First-principles data

second transition state in the aqueous oxidation of the Ge-Si bond of GeH2-Si on an edge of a ten-atom cage cut from silicon and capped with H, as on a (100) face, with Si elsewhere (a cluster model of SiGe) by H2O2, 3 further explicit waters, etchant at 1 mol/L, multistep oxidation; at this point: Ge-O forms, Ge-Si breaks, O-O breaks and H transfer by ωB97M-V/SMD//B3LYP-D4 -> Wiberg index of the scissile Ge–Si bond to the leaving group 0.70, intrinsic atomic orbital partial charge on the central germanium atom 0.05 e, IAO charge on the leaving Si 0.49 e, WBI(Ge–O, forming) 0.17
the second transition state in the aqueous oxidation of the Ge-Si bond of Ge(SiH3)3-SiH3 (a cluster model of SiGe) by H2O2 with NH3, 3 further explicit waters, etchant at 1 mol/L, its parts already together, multistep oxidation; at this point: Ge-Si breaks by ωB97M-V/SMD//B3LYP-D4 -> Wiberg index of the scissile Ge–Si bond to the leaving group 0.19, intrinsic atomic orbital partial charge on the central germanium atom -0.52 e, IAO charge on the leaving Si 0.92 e
the first transition state in the aqueous cleavage of the Ge-Si bond of Ge(SiH3)2(OH)-SiH3 (a cluster model of SiGe) by NH2O⁻, 3 further explicit waters, etchant at 1 mol/L, associative path; at this point: Ge-O forms and H transfer by ωB97M-V/SMD//B3LYP-D4 -> Wiberg index of the scissile Ge–Si bond to the leaving group 0.97, intrinsic atomic orbital partial charge on the central germanium atom 0.33 e, IAO charge on the leaving Si 0.45 e, WBI(Ge–O, forming) 0.10